DFT results

- Si<sub>32</sub>C<sub>16</sub>O<sub>48</sub>H<sub>32</sub> model of organosilicate glass (SiCOH) in which one bridge in four is CH<sub>2</sub>, reaction Si-O + H2O → Si-OH + H-O of one molecule with one Si-O bond, one bond chosen for product stability, 1.62 Å long, coordination 4 O at the attacked Si and 2 Si at the leaving O, angle at that O 162°: r2SCAN+rVV10 (remark: not checked against measurements; the glass is a bond-switching model) energy of the unreacted molecule adjacent to the bond vs. the isolated molecule and guest-free glass -0.44 eV
- cubic SrTiO<sub>3</sub>, B-on-O substitution: DD-RSH-CAM (remark: a charge may not be stable; an unsure finite-size correction) transition level ε(5+/3-) measured from the VBM 4.23 eV, transition level ε(5+/3-) measured down from the CBM 0.03 eV
- Ti<sub>2</sub>CN (space group I4<sub>1</sub>/amd), diffusion of interstitial Ru, ordered alloy: PBEsol on r2SCAN geometries (remark: not checked against measurements) migration energy along [100] 0.80 eV, activation energy for migration in three dimensions 0.99 eV, solution energy at the highest saddle point, relative to bulk Ru 9.71 eV
- low-density amorphous InGaZnO<sub>4</sub> (5.53 g/cm³), In atom (with a share of the trapped electrons; neighbours O at 2.07, 2.10, 2.13 and 2.15 Å; nearest metal In at 3.05 Å; 4.56 Å from the defect) at interstitial H (charge -1; as a hydroxyl; nearest metals Ga at 2.4 Å, Ga at 2.5 Å, Zn at 2.5 Å, Zn at 2.7 Å and In at 2.9 Å): HSE06 ΔSCF on r2SCAN geometries (remark: not checked against measurements; a learned potential made the glass; metals trap two of the electrons, and in HSE06 such forms are almost never as stable as charge +1; includes a lasting rearrangement of the glass; without the cell's charged background, about 0.2 eV higher per unit of positive charge) In 3d core-level binding energy shift relative to the In average in the defect-free film -0.12 eV
- amorphous InGaZn<sub>4</sub>O<sub>7</sub> with an amorphous Al<sub>2</sub>O<sub>3</sub> overlayer, O atom (bonded to 1 H at 0.96 Å, 1 Al at 1.90 Å and 1 In at 2.26 Å; bonded to the added H; 1.2 Å into the amorphous Al2O3 from the interface) at an O vacancy with added 2 H (charge +2; 0.1 Å into the amorphous Al2O3 from the interface) in a stack: r2SCAN ΔSCF on HSE06 geometries (remark: atoms' shifts narrowly missed their lab check; one small model of the interface; includes a wider rearrangement of the stack; atoms move off their sites) O 1s CLS vs. the same atom with the defect absent 1.83 eV
- free-standing (111) slab of polar orthorhombic (Pca21) Hf<sub>0.5</sub>Zr<sub>0.5</sub>O<sub>2</sub> with 3 cation layers, polar c axis, alternating Hf/Zr planes, 1 × (F⁻ added to the positive face, O → F on the negative face) per 45 Å² surface cell: r2SCAN+rVV10 (remark: not checked against measurements) ⟨d<sub>M</sub>–O⟩ for μ_4-O at the negative polar surface 2.18 Å, average partial charge (Bader) of O with cation coordination number 4 at the negative polar surface -1.33 e
- ZrCl<sub>4</sub>⁻ formation from gaseous ZrCl<sub>4</sub>(OH<sub>2</sub>) by electron-induced dipolar dissociation with loss of H<sub>2</sub>O⁺: ωB97M-V//ωB97X-D3(BJ) (remark: not checked against measurements) thermochemical threshold at 0 K 11.43 eV
- gaseous CH2CHCHO, 10 Pa in 100 Pa of N2: unimolecular rate theory on CCSD(T)//PBE0-D3(BJ) (remark: the same calculation in ωB97M-V missed its lab check on main-group rates; faster routes may be missing) lg(k<sub>upper</sub> / s⁻¹) at 100 °C, one-step unimolecular decomposition, sum over channels -36.2, lg(k<sub>upper</sub> / s⁻¹) at 200 °C, one-step unimolecular decomposition, sum over channels -24.9, lg(k<sub>upper</sub> / s⁻¹) at 300 °C, one-step unimolecular decomposition, sum over channels -17.5, lg(k<sub>upper</sub> / s⁻¹) at 400 °C, one-step unimolecular decomposition, sum over channels -12.3, temperature at which the maximum estimate of the total one-step unimolecular dissociation rate reaches 0.01 s⁻¹ 795 °C